When rhombohedral BaMgS2O8 in R-3, No. 148 is calculated with r²SCAN, the ΔH_f is -2.28 eV per atom.
When tetragonal CdBeGe2P4 in I-4, No. 82 is calculated with r²SCAN (remark: without LO-TO splitting), the highest optical phonon frequency at Γ is 520 cm^-1.